r²SCAN gives the Ac2GeO5(001) surface (space group Pnma, #62) an ionization energy of 3.93 eV.
r²SCAN+rVV10 gives the ZrOTe(001) surface (space group P4/nmm, #129) an ionization energy of 5.48 eV.
r²SCAN gives the (110) surface of pyrochlore Y2Hf2O7 (space group Fd-3m) an ionization energy of 5.83 eV.
r²SCAN+rVV10 predicts that the Cd5TeS4(210) surface (space group I-4, #82) has an ionization energy of 6.02 eV.
r²SCAN gives the CdO(100) surface (space group Fm-3m, #225) an ionization energy of 4.98 eV.
r²SCAN gives the (001) surface of YSbSe3 (space group P21/m) an ionization energy of 5.87 eV.
r²SCAN gives the (10-11) surface of SrMg2F6 (space group P-31m) an ionization energy of 8.43 eV.
r²SCAN+rVV10 predicts that the (101) surface of CuGa3As2Te2 (space group C2) has an ionization energy of 5.06 eV.
r²SCAN gives the NiTaO4(100) surface (space group I41md, #109) an ionization energy of 7.44 eV.
r²SCAN predicts that the (001) surface of Pb2MgUO6 (space group P21/c) has an ionization energy of 5.48 eV.
r²SCAN predicts that the TlV3O8(001) surface (space group P21/m, #11) has an ionization energy of 6.81 eV.
r²SCAN gives the BaSrPb2O6(010) surface (space group Pmn21, #31) an ionization energy of 6.03 eV.
r²SCAN predicts that the scheelite-type AgTcO4(112) surface has an ionization energy of 7.27 eV.
r²SCAN gives the delafossite LuAgO2(01-12) surface (space group R-3m, #166) an ionization energy of 5.30 eV.
r²SCAN predicts that the (101) surface of α-KNO3 (space group Pnma) has an ionization energy of 6.11 eV.
r²SCAN gives the CaFe2O4-type MgAl2O4(001) surface an ionization energy of 7.25 eV.